Calculated properties

PtIr2CoSi4 (Pm) | PBEsol | mean distance from the Ir site to its 10 nearest neighbours: 2.612 Å
orthorhombic tridymite (silicon(IV) oxide) (C222_1), uniaxial strain ∥ [010]: -4.5% | non-SCC DFTB (tight binding) | energy relative to the unstrained cell: 4.827 meV/atom | uniaxial stress, positive in tension: -1.905 GPa